| Formula | Symmetry | Method | Result |
|---|---|---|---|
| Li5TaO5 | C2/m | r²SCAN | b-axis electron effective mass 0.56 m0; conduction-band effective mass at 29° from the normal to the (001) plane 1.8 m0; conduction-band effective mass at 29° from the a axis 6.1 m0 |
| CeBr2Cl | P21/m | r²SCAN+U | b-axis electron effective mass 29 m0 |
| Ba3La2UP6 | C2/m | r²SCAN+rVV10 | b-axis electron effective mass 6.4 m0; conduction-band effective mass at 4° from the a axis 7.0 m0; conduction-band effective mass at 4° from the normal to the (001) plane 8.5 m0 |
| CaGaB3O7 | Cmme | r²SCAN | electron effective mass along [001] 0.60 m0; b-axis electron effective mass 0.67 m0; electron effective mass along a 0.69 m0 |
| C12H14Cl4CuF2N2 | P21/c | r²SCAN+rVV10 | b-axis electron effective mass 2.1 m0; electron effective mass along [001] 2.2 m0 |
| CsNaMoBr6 | P312 | r²SCAN+U+rVV10 | electron mass m* in the basal (ab) plane 2.3 m0; electron effective mass along [001] 4.8 m0 |
| Rb2LaSmO4 | P2/m | r²SCAN | electron mass 11° off the [10−1] direction 0.62 m0; electron mass 15° off the [101] direction 0.70 m0; b-axis electron effective mass 0.71 m0 |
| Na5SnP3 | P21/c | r²SCAN | conduction-band effective mass at 3° from the normal to the (001) plane 0.68 m0; b-axis electron effective mass 0.73 m0; conduction-band effective mass at 3° from the a axis 1.5 m0 |
| Li4FeSi2O7 | Cc | r²SCAN+U | effective electron mass along c* 26 m0; b-axis electron effective mass 50 m0 |
| TlUTe2Br | P21/m | r²SCAN+rVV10 | electron mass 15° off the [101] direction 6.3 m0; b-axis electron effective mass 7.2 m0; electron mass 15° off the [10−1] direction 24 m0 |
| VO2F | P1 | r²SCAN | electron effective mass me* (3° off the b-axis) 1.4 m0; electron effective mass m* along a direction tilted 5° from the reciprocal axis a* 12 m0; conduction-band effective mass at 4° from the normal to the (001) plane 35 m0 |
| NiSbO4 | Imma | r²SCAN+U | electron effective mass along a 1.4 m0; b-axis electron effective mass 6.6 m0; electron effective mass along [001] 8.0 m0 |
| K2IrCl4F2 | C2/m | r²SCAN | electron effective mass along a 3.6 m0; b-axis electron effective mass 5.2 m0 |
| Fr4Ca3H10 | I4/mmm | r²SCAN | electron mass m* in the basal (ab) plane 0.41 m0 |
| Sr4AsSe2I | P2/m | r²SCAN+rVV10 | b-axis electron effective mass 0.28 m0; me* along [101] 0.30 m0; me* along [10−1] 1.7 m0 |
| sarcopside-type Co3(PO4)2 | - | r²SCAN+U | electron m* at 15° relative to the c axis 8.9 m0; electron effective mass m* along a direction tilted 15° from the reciprocal axis a* 14 m0 |
| LiH3F4 | R-3c | r²SCAN | electron mass m* in the basal (ab) plane 0.59 m0; electron effective mass along [001] 0.69 m0 |
| Rb2IrO2F4 | C2/m | r²SCAN | electron effective mass along a 21 m0 |
| BiUTiO6 | P-31c | r²SCAN+U | electron mass m* in the basal (ab) plane 3.2 m0; electron effective mass along [001] 3.7 m0 |
| Cs6H3IBr2 | C2/m | r²SCAN+rVV10 | electron mass 22° off the [10−1] direction 0.52 m0; b-axis electron effective mass 0.56 m0; electron mass 19° off the [101] direction 0.57 m0 |
| Nd4PdO7 | P-1 | r²SCAN | electron effective mass along [001] 0.50 m0; electron mass 4° off the [1−10] direction 2.8 m0 |
| Al(NH3)2F3 | C2/m | r²SCAN+rVV10 | b-axis electron effective mass 0.52 m0; electron m* at 10° relative to the c axis 0.53 m0; electron effective mass m* along a direction tilted 10° from the reciprocal axis a* 0.57 m0 |
| Mn2O(PO4) | Pnnm | r²SCAN+U | electron effective mass along [001] 2.6 m0; electron effective mass along a 4.3 m0; b-axis electron effective mass 35 m0 |
| CaScH5 | C2/c | r²SCAN | electron mass 10° off the [10−1] direction 0.84 m0; electron mass 5° off the [101] direction 2.5 m0; b-axis electron effective mass 6.6 m0 |
| RbSb2F7 | P21/c | r²SCAN+rVV10 | electron effective mass along [001] 0.78 m0; b-axis electron effective mass 1.9 m0 |
| Ba5Ti2As6 | Pbam | r²SCAN+rVV10 | electron effective mass along a 0.66 m0; electron effective mass along [001] 1.0 m0; b-axis electron effective mass 11 m0 |
| C9H10ClN3O5Ru | P-1 | r²SCAN+rVV10 | electron effective mass me* (14° off the b-axis) 7.2 m0; conduction-band effective mass at 10° from the a axis 24 m0 |
| Y2MgSe4 | I-42d | r²SCAN | electron mass m* in the basal (ab) plane 2.4 m0; electron effective mass along [001] 0.39 m0 |
| Ac2ZnCoO6 | R-3 | r²SCAN+U | electron mass m* in the basal (ab) plane 0.77 m0; electron effective mass along [001] 0.71 m0 |
| MgGaVO4 | Imma | r²SCAN+U | electron effective mass along [001] 5.1 m0; b-axis electron effective mass 5.2 m0; electron effective mass along a 8.8 m0 |
| MnGaAlSe4 | I-4 | r²SCAN+rVV10 | electron mass m* in the basal (ab) plane 0.97 m0; electron effective mass along [001] 1.3 m0 |
| alpha-Se2Br2 | - | r²SCAN+rVV10 | electron effective mass along [001] 1.0 m0; b-axis electron effective mass 1.7 m0; electron effective mass along a 4.2 m0 |